Computed values

- Pt4BiP in C2/m: DFT-HSE06 theoretical Eg (with SOC) 0.00 eV